Calculated properties

Q: What does r2SCAN shifted to the HSE06 gap give for orthorhombic WSb2O6 in Aea2?
A: The refractive index at 589 nm (along a) is 2.36, the refractive index at 589 nm (along b) is 2.53 and the refractive index at 589 nm (along c) is 2.39.
When WSb2O6 (tungstibite, P21212) is measured, the refractive index is 2.285 (single crystal, at 589 nm, least principal value) and the refractive index is 2.58 (single crystal, at 589 nm, greatest principal value).

Q: What does r2SCAN+rVV10 shifted to the HSE06 gap give for BaMg5Bi4 in P-3m1?
A: The refractive index at 589 nm (across c) is 4.71 and the refractive index at 589 nm (along c) is 4.15.

Q: What does r2SCAN+rVV10 shifted to the HSE06 gap give for monoclinic C6H15N3O9 in P2_1?
A: The refractive index at 589 nm (along b) is 1.60, the refractive index at 589 nm (at 23° from a) is 1.60 and the refractive index at 589 nm (at 33° from c) is 1.65.

Task: estimate the r2SCAN+rVV10 shifted to the HSE06 gap result for orthorhombic Ca2SbF in Cmce.
Answer: refractive index at 589 nm (along a) 3.31, refractive index at 589 nm (along b) 2.80 and refractive index at 589 nm (along c) 3.45

Q: What does r2SCAN shifted to the HSE06 gap give for Ag4CdSi2S7 in Cc?
A: The refractive index at 589 nm (along b) is 2.50, the refractive index at 589 nm (at 30° from a) is 2.51 and the refractive index at 589 nm (at 33° from c) is 2.58.

Task: estimate the r2SCAN+rVV10 shifted to the HSE06 gap result for monoclinic C12H12ClNO5 in P2_1.
Answer: refractive index at 589 nm (at 50° from a) 1.67, refractive index at 589 nm (along b) 1.72 and refractive index at 589 nm (at 36° from c) 1.80

Q: What does r2SCAN shifted to the HSE06 gap give for triclinic TlAc2OsO8 in P-1?
A: The refractive index at 589 nm (at 27° from a) is 2.17, the refractive index at 589 nm (at 11° from c) is 2.49 and the refractive index at 589 nm (at 32° from b) is 2.91.

Q: What does r2SCAN+rVV10 shifted to the HSE06 gap give for triclinic TlPdH2Cl8 in P-1?
A: The refractive index at 589 nm (at 31° from a) is 2.07, the refractive index at 589 nm (at 28° from b) is 2.13 and the refractive index at 589 nm (perpendicular to the ab plane) is 2.61.

Q: What does r2SCAN+rVV10 shifted to the HSE06 gap give for Eu4BiI5 in C2/m?
A: The refractive index at 589 nm (perpendicular to the ab plane) is 2.30, the refractive index at 589 nm (along b) is 2.36 and the refractive index at 589 nm (along a) is 2.55.

Task: estimate the r2SCAN shifted to the HSE06 gap result for trigonal KCdAu3(CN)6 in P312.
Answer: refractive index at 589 nm (across c) 1.98 and refractive index at 589 nm (along c) 2.02

Task: estimate the r2SCAN shifted to the HSE06 gap result for Nd2Zr2O5S2 in I4/mmm.
Answer: refractive index at 589 nm (across c) 2.28 and refractive index at 589 nm (along c) 2.27

Task: estimate the r2SCAN+rVV10 shifted to the HSE06 gap result for YTeI in Pmmn.
Answer: refractive index at 589 nm (along a) 2.71, refractive index at 589 nm (along b) 2.92 and refractive index at 589 nm (along c) 2.53

Q: What does r2SCAN shifted to the HSE06 gap give for orthorhombic Li3TcO4 in Pmmn?
A: The refractive index at 589 nm (along a) is 2.57, the refractive index at 589 nm (along b) is 2.04 and the refractive index at 589 nm (along c) is 2.04.

Task: estimate the r2SCAN+rVV10 shifted to the HSE06 gap result for monoclinic KGaPu2Cl8 in P2/m.
Answer: refractive index at 589 nm (at 38° from a) 1.87, refractive index at 589 nm (along b) 1.89 and refractive index at 589 nm (at 39° from c) 1.89

Task: estimate the r2SCAN shifted to the HSE06 gap result for triclinic PtInF6 in P-1.
Answer: refractive index at 589 nm (at 49° from c) 1.68, refractive index at 589 nm (at 35° from b) 1.69 and refractive index at 589 nm (at 57° from c) 1.75

Q: What does r2SCAN shifted to the HSE06 gap give for hexagonal KBeAs in P-6m2?
A: The refractive index at 589 nm (across c) is 3.05 and the refractive index at 589 nm (along c) is 2.31.